Simulation summary

HfO2 (Pca2_1), hydrogen–oxygen complex (H(i)–O(i)), charge 0, spin 1/2, about C1 symmetry, nucleus: Hf with 8 O at 2.09 to 2.58 Å, 2.12 Å from the atom with the most spin; HSE (remark: this charge is never the stable one; the electron may be partly the host's own; the isotropic part lacks core polarization); isotropic hyperfine coupling constant of ¹⁷⁷Hf: -12.2 MHz; dipolar ¹⁷⁷Hf hyperfine coupling constant T (A∥ = a_iso + 2T): 0.60 MHz
ordered Hf0.5Zr0.5O2 (Pc), carbon–vacancy complex (C(O)–V(O)), polar orthorhombic phase, Hf and Zr in alternate (001) planes, charge +1, spin 1/2, on the O site with 2 Hf and 2 Zr at a mean 2.19 Å and the O site with 2 Hf and 2 Zr at a mean 2.19 Å, about C1 symmetry, nucleus: Hf with 5 O at 2.04 to 2.20 Å and 1 C at 2.19 Å, 2.19 Å from the atom with the most spin; DD-PBE0 on HSE06 geometries (remark: this charge is never the stable one; the isotropic part lacks core polarization); isotropic hyperfine coupling constant of ¹⁷⁷Hf: -21.3 MHz; dipolar ¹⁷⁷Hf hyperfine coupling constant T (A∥ = a_iso + 2T): 0.94 MHz